| compound | case | theory | frozen-host frequency of the lowest-lying of the three vibrational modes of the fluorine atom [1/cm] | middle of the three vibrational frequencies of F (host atoms fixed) [1/cm] | F vibrational frequency (highest of three modes, frozen lattice) [1/cm] |
|---|---|---|---|---|---|
| atomic F on the Si/Ti-terminated TiSi(210) surface | axes b < c < a, 1.0 F atoms/nm², most stable site | rev-vdW-DF2 | 99 | 121 | 556 |